r²SCAN run on Na14Tl (201) (space group P4_2/mnm, no. 136) finished: specific surface energy = 0.25 J m-2
r²SCAN run on Ca13O48Pb2Tc2Ti15 (010) (space group P1, no. 1) finished: specific surface energy = 1.18 J m-2